Crystal, Symmetry, Case, Method, Remark, Result
alpha-quartz silicon dioxide, -, "lead-for-silicon substitution (Pb(Si)), in its lowest form at each charge", HSE06 hybrid DFT, the supercell may bias an open shell's anisotropy; not checked against measurements, "change in defect formation energy at -1.5% volumetric strain under hydrostatic deformation, charge state -1, Fermi level at the VBM 92 meV; change in defect formation energy at +1.5% volumetric strain under hydrostatic deformation, charge state -1, Fermi level at the VBM -89 meV; E_form(ε_biax = -2%) − E_form(ε_biax = 0), (001) plane, q = -1, EF = EV 221 meV; ΔE_form (-1% strain, uniaxial stress ∥ [100], q = -1, EF at VBM, most stable orientation) 4 meV; ΔE_form (+1% strain, uniaxial stress ∥ [100], q = -1, EF at VBM, most stable orientation) -101 meV"
reaction Ru(acac)2(CO)2* + O* → Ru(CH3C(O)CHC(CH2)O)(acac)(CO)2* + OH* on Ru(10-15), -, acac: acetylacetonate, RPBE//rev-vdW-DF2, "a lower path, on which other bonds change too, may exist", transition-state energy relative to the separately adsorbed reactants 1.68 eV
ScF3(100) at its fivefold site, -, "reaction Sc(OCH3)2* + F* → Sc vacancy + ScF(OCH3)2(g) at a top Sc atom (originally bonded to 5 F), 1.62 nm² cell", r²SCAN+rVV10, not checked against measurements; the vacancy's form may be peculiar to r2SCAN+rVV10, energy to desorb the etch product 5.59 eV
"amorphous Si3N4, surface groups: 4.3 NH2/nm² + 4.3 NH/nm²", -, "reaction NH2* + OctPO3H2 → C8H18O3P* + NH3 (OctPO3H2 = octylphosphonic acid), 2.33 nm² cell", r²SCAN+rVV10, one patch of a glass that a learned potential made; the slab has a lower form, Bader charge of the reacting Si atom at the transition state 3.15 e; Bader charge of the reacting N atom at the transition state -1.43 e; Bader charge of the reacting O atom at the transition state -1.57 e; Bader charge of the reacting H atom at the transition state 0.46 e
Si-for-Al substitution at the CSL interface of Al3Sc(111) and Ti-terminated TiN(111), -, "substituting for Al 1.1 Å from the interface plane, one solute atom per 0.87 nm², matched at 1:4 surface cells, rotated by 0°, TiN strained by -3.4% and -3.4%", r2SCAN meta-GGA, "not checked against measurements; an idealized interface, with no sites tried inside the TiN", impurity segregation energy with respect to a substitutional lattice site in bulk Al3Sc (negative if bound) -0.37 eV
hexagonal Co (cobalt), "P6_3/mmc, #194", "substrate-free layer, 0.4 nm thick, parallel to the (0001) plane, 2 atomic layers", r²SCAN on rescaled PBEsol geometries, -, highest atom-resolved magnetic moment 1.88 μB; net magnetic moment per 2-atom cell (sum of atomic moments) 3.76 μB
amorphous InGaO_x (In/Ga = 2/1), -, "O atom (bonded to 3 In and 1 Ga at 1.96 to 2.27 Å), defect-free, quenched sample 2", r²SCAN with semicore states, such values missed their lab check; a learned potential made the glass, ¹⁷O quadrupole coupling constant (C_Q) -2.40 MHz
the gas-phase dissociative electron attachment e⁻ + Hf(NH2)3(NMe2) → Hf(NH2)3⁻ + NMe2, -, -, ωB97M-V//ωB97X-D3(BJ), not checked against measurements, thermodynamic threshold (T = 0 K) 3.87 eV
ZrB2, P6/mmm, Mo migration by the interstitial mechanism, optB86b-vdW on r²SCAN geometries, not checked against measurements, "activation energy for migration within the (001) plane 1.65 eV; migration energy for three-dimensional diffusion 1.68 eV; true interstitial energy above the ground-state configuration on a host lattice site 0.83 eV; migration barrier for purely interstitial diffusion, without occupying a host lattice site 0.82 eV"
two-atom system of uncharged Ar and Ca in free space, -, lowest electronic state found, scalar-relativistic r²SCAN, -, ε_HOMO(R = 3 Å) -3.50 eV; ε_HOMO(R = 3.25 Å) -3.58 eV; ε_HOMO(R = 3.5 Å) -3.66 eV; ε_HOMO(R = 3.75 Å) -3.71 eV; ε_HOMO(R = 4 Å) -3.76 eV
gaseous Si(O)MeF, -, name: fluoro(methyl)oxosilicon, binary-encounter-Bethe (BEB) theory on Hartree-Fock orbitals with an ωB97M-V threshold, not checked against measurements, electron collisional ionisation rate coefficient in a Maxwellian plasma with kT_e = 2 eV 1e-16 m³/s; electron collisional ionisation rate coefficient in a Maxwellian plasma with kT_e = 3 eV 9.9e-16 m³/s; electron collisional ionisation rate coefficient in a Maxwellian plasma with kT_e = 5 eV 7.5e-15 m³/s; electron collisional ionisation rate coefficient in a Maxwellian plasma with kT_e = 10 eV 4.5e-14 m³/s
WSi2 (tungsten disilicide), -, "(2 1 -1) facet, C11b structure, unreconstructed, vicinal to (110), third lowest-energy edge termination in PBEsol at midway chemical potentials, whose least coordinated atom is W with 5 neighbours, with 1 fewer Si atom per period than the crystal and its terraces would have", DFT (PBEsol), not checked against measurements, work function 3.85 eV
zinc blende AlN with Sr on 4.17% of the cation sites and Sn on 4.17% of the cation sites, -, "stress-free, one quasi-random Al44Sr2Sn2N48 cell", r2SCAN meta-GGA, not checked against measurements, "energy difference from the wurtzite phase, E − E_wurtzite 62.6 meV per formula unit"
CaSi, Cmcm, interstitial Ca, r2SCAN meta-GGA, -, relaxation volume in a 192-site supercell 22.8 Å^3; nearest defect atom–Si distance 2.73 Å; Bader net charge of the calcium atom forming the defect 1.00 e
gas-phase dissociative ionization e⁻ + ReO(OMe) → Re(OMe) + O⁺ + 2 e⁻, -, -, CCSD(T)//ωB97X-D3(BJ), not checked against measurements; some of this molecule's thresholds have a large triples correction, thermodynamic threshold (T = 0 K) 20.54 eV
HfO2/SiO2 on Si(110), -, "Si dangling bond (backed by three Si, a centre of the Pb family) near the interface, 0.8 Å into the Si from interface 1, the upper (110) face of Si against SiO2", TASK, one site in one model; shallow levels aren't counted, stable charge state at the Si VBM 0.00 e; stable defect charge at the n-type limit of the Si gap (EF = E_CBM) -1 e